1. tetragonal Pd$_4$AgO$_5$ (P4$_2$/m): r²SCAN density 7.87 g/cm3, E$_{hull}$ (compound itself excluded from the hull) 12 meV/atom, E$_{coh}$ per atom 3.86 eV/atom, DOS at the Fermi level 0.35 per eV per atom